Simulation summary

interface between CoAl(110) and HfC(110) | r²SCAN+rVV10 | interface spacing 1.97 Å
interface between Au(111) and Ta2O5(111) | r²SCAN+rVV10 | interface spacing 2.21 Å
interface between Mo(110) and TiO2-terminated SrTiO3(001) | r²SCAN+rVV10 | interface spacing 1.87 Å
interface between Os(0001) and Sr-terminated SrHfO3(010) | r²SCAN+rVV10 | interface spacing 2.39 Å
interface between Ag(111) and SnO(001) | r²SCAN+rVV10 | interface spacing 2.55 Å
interface between Re(0001) and rutile-structured TiO2(101) | r²SCAN+rVV10 | interface spacing 1.35 Å
interface between Li(110) and SrF2(111) | r²SCAN+rVV10 | interface spacing 2.26 Å
interface between Cu(111) and MgTiO3(10−14) | r²SCAN+rVV10 | interface spacing 1.65 Å
Cr(110) on MgF2(100) (rutile structure) | r²SCAN+rVV10 | interface spacing 1.91 Å
interface between Sb(0001) and corundum-structured Al2O3(0001) | r²SCAN+rVV10 | interface spacing 2.65 Å
interface between Na(110) and LaAlO3(11−20) | r²SCAN+rVV10 | interface spacing 1.73 Å
interface between Pt3Sn(111) and AlF3(11−20) | r²SCAN+rVV10 | interface spacing 2.69 Å
interface between Ni(001) and β-silicon nitride-structured Si3N4(10−10) | r²SCAN+rVV10 | interface spacing 1.65 Å
interface between Rh(111) and Y2O3(110) | r²SCAN+rVV10 | interface spacing 2.32 Å
interface between Rh(111) and MgTiO3(10−14) | r²SCAN+rVV10 | interface spacing 1.70 Å
interface between Ti(0001) and LiTaO3(10−10) | r²SCAN+rVV10 | interface spacing 1.17 Å
Ni(001) on LiCl(001) (rock salt structure) | r²SCAN+rVV10 | interface spacing 2.35 Å
Re(0001) on Sr2TiO4(001) (K2NiF4 structure) | r²SCAN+rVV10 (remark: the interface didn't stay intact) | interface spacing 2.48 Å
interface between Co(0001) and polar orthorhombic hafnia-structured HfO2(110) | r²SCAN+rVV10 | interface spacing 1.91 Å
Pt(001) on Si2N2O(110) (sinoite structure) | r²SCAN+rVV10 | interface spacing 1.74 Å
interface between Ni(111) and CdF2(110) | r²SCAN+rVV10 | interface spacing 2.15 Å
interface between Rh(111) and ScPO4(100) | r²SCAN+rVV10 | interface spacing 2.05 Å
interface between Rh(111) and LaScO3(100) | r²SCAN+rVV10 | interface spacing 1.75 Å
interface between Ni(001) and LaPO4(010) | r²SCAN+rVV10 | interface spacing 1.96 Å
interface between W(110) and Li-terminated LiAlO2(101) | r²SCAN+rVV10 | interface spacing 1.89 Å
Ni(111) on TiO2(101) (rutile structure) | r²SCAN+rVV10 | interface spacing 1.65 Å
interface between Zn(0001) and anatase-structured TiO2(101) | r²SCAN+rVV10 | interface spacing 2.42 Å
interface between CoAl(110) and BaO(110) | r²SCAN+rVV10 | interface spacing 2.46 Å
Pd(111) on CaMoO4(112) (scheelite structure) | r²SCAN+rVV10 | interface spacing 1.55 Å
interface between Co(0001) and Ta2C(0001) | r²SCAN+rVV10 | interface spacing 2.23 Å
interface between RuAl(110) and Hf-terminated SrHfO3(101) | r²SCAN+rVV10 | interface spacing 2.05 Å
interface between RuAl(110) and MoO2(100) | r²SCAN+rVV10 | interface spacing 1.68 Å